DFT results

1. W_Zn with added H near the a-Al₂O₃/a-InGaZn₄O₇ interface, 0.0 Å into the amorphous Al2O3 from interface 1: r²SCAN (remark: one site in one model; one charge is only metastable; the glass itself may hold the carrier; the passivant doesn't stay bonded at the defect; its depth differs with its charge; the same calculation in HSE06 missed its lab check) ε(+4/+3) − E_VBM, a-InGaZn₄O₇ 1.33 eV